Formula, Symmetry, System, Functional, Result
GeBi3SbTe7, P3m1, "neutral Sb interstitial, 36-atom cell", rVV10, largest shift of a host atom 0.459 Å
TiH2, -, "(110) film, about 8 Å thick", DFT (r2SCAN), density of states within about 0.2 eV of the Fermi level 0.440 states/eV per atom